First-principles data

DFT-PBEsol gives a substitutional In impurity at the Au site in A15 Ta3Au (space group Pm-3n) (1 in 8) a density of states within about 0.4 eV of the Fermi level of 1.080 states/eV per atom.
DFT-PBEsol predicts that a substitutional Ag impurity at the Pd site (next to 2 Pd, 6 Ru and 4 Ta) in Ta2Ru3Pd3 (space group Pmmm) (1 in 12) has a density of states within about 0.4 eV of the Fermi level of 0.724 states/eV per atom.
vdW-DF predicts that Ba3SrV2O8 (space group Amm2) has a density of states within about 0.4 eV of the Fermi level of 0.348 states/eV per atom and a spin polarisation near the Fermi level of 83.95 %.
DFT (LDA) gives a neutral vacant As site in La6Sb3As2Te (space group C2/m) (36-atom cell) a density of states within about 0.4 eV of the Fermi level of 0.363 states/eV per atom.
DFT-r2SCAN gives Sn substituting for Se (site 1 of 4) in TaSe2 (space group P-6m2) (1 in 32) (remark: doubtful: the cells may differ in a second way, such as a distortion that only some of them made, so their differences needn't come from the stated change) a density of states within about 0.4 eV of the Fermi level of 0.468 states/eV per atom.
DFT-r2SCAN gives Al substituting for Ge (next to 1 Ge, 4 Si, 1 V and 4 W) in VW2Ge3Si3 (space group I4mm) (1 in 12) a density of states within about 0.4 eV of the Fermi level of 0.281 states/eV per atom.
optB88-vdW predicts that Sr2P (space group Fd-3m) has a density of states within about 0.4 eV of the Fermi level of 0.420 states/eV per atom.
DFT-r2SCAN gives V2AlC MAX phase (space group P63/mmc) a density of states within about 0.4 eV of the Fermi level of 0.528 states/eV per atom.
TM gives LaPd6Si4 (space group P-6m2) a density of states within about 0.4 eV of the Fermi level of 0.456 states/eV per atom.
DFT-PBEsol predicts that a neutral vacant N site (next to 6 Ta) in TaNbN (space group P-3m1) (24-atom cell) has a density of states within about 0.4 eV of the Fermi level of 0.532 states/eV per atom.
DFT-HSE06 gives Pt9In2Bi (space group P4/mmm) a density of states within about 0.4 eV of the Fermi level of 0.380 states/eV per atom.
DFT-PBEsol gives a neutral vacant Si site (site 4 of 6) in Ge3Si6C (space group Imm2) (50-atom cell) (remark: doubtful: the average over energy may be far from the value at the Fermi level itself, and can even change the other way) a density of states within about 0.4 eV of the Fermi level of 0.119 states/eV per atom.
DFT-PBEsol predicts that a neutral vacant La site in MgLa2Pt3Sn4 (space group P-4m2) (30-atom cell) has a density of states within about 0.4 eV of the Fermi level of 0.485 states/eV per atom.
DFT-PBEsol predicts that neutral antisite Pt on the Pd sublattice (next to 2 Mg, 8 Pd and 2 Pt) in Mg2Pt3Pd8 (space group P-1) (26-atom cell) has a density of states within about 0.4 eV of the Fermi level of 1.074 states/eV per atom.
DFT-HSE06 gives a neutral Ti vacancy (site 1 of 2) in Ti6CuAl (space group P-6m2) (24-atom cell) a density of states within about 0.4 eV of the Fermi level of 0.839 states/eV per atom.
DFT-PBEsol predicts that a substitutional N impurity at the Se site (6-fold site) in Ti3Se4 (space group P63/m) (12.5% N) has a density of states within about 0.4 eV of the Fermi level of 0.604 states/eV per atom.